Computed values

| Compound | Space group | System | Method | Remark | Result |
|---|---|---|---|---|---|
| AlC2SnTi4 | P-6m2 | - | rev-vdW-DF2 | - | density of states within about 0.4 eV of the Fermi energy 0.427 states/eV per atom |
| Ge2MoTi2 | P4/mbm | (1 0 1) surface plane, 12.3-Å-thick slab | SOGGA | - | work function 4.0 eV |
| Ca6Pd5 | C2/m | palladium-site copper (Cu_Pd) (site 1 of 3), sublattice concentration 1/15 | HSE06 | - | density of states within about 0.4 eV of the Fermi energy 0.338 states/eV per atom |
| CaPt3Sc2 | P4/mmm | (1 1 0) surface plane, 9.2-Å-thick slab | PBEsol | - | calculated energy gap 0.0 eV |
| AuGa | - | slab cut parallel to the (10-10) plane, roughly 10 Å in thickness, outermost Ga sites occupied by In | r2SCAN | - | density of states within about 0.2 eV of the Fermi energy 0.384 states/eV per atom |
| GeSi5TaTi2 | P1 | - | OFR2 | doubtful: it includes the strain energy of another functional's geometry | energy of mixing ΔE_mix (reference states: Ti2TaGe6 and Ti2TaSi6, both in space group C222) 9.089 meV atom⁻¹ |
| Al2P4Sr3 | C2/c | phosphorus-site germanium (Ge_P) (site 1 of 2), sublattice concentration 1/16 | AK13 | - | M_tot per cell 0.996 μ_B; highest spin magnetic moment among all atomic sites 0.277 μ_B |
| V3RuRh4 | Amm2 | Ti substituting for V (site 1 of 3), 1 in 12 | r2SCAN | - | spin polarization around the Fermi energy 6.65 %; highest spin magnetic moment among all atomic sites 1.152 μ_B |